Computed values

Crystal	Theory	Shear modulus (isotropic average) [GPa]	E_iso [GPa]	Aggregate Poisson's ratio	C11 [GPa]	C12 [GPa]	C13 [GPa]
Ba₂YCu₄O₈ (Y124)	rVV10	40.7	109	0.336	238	76.7	107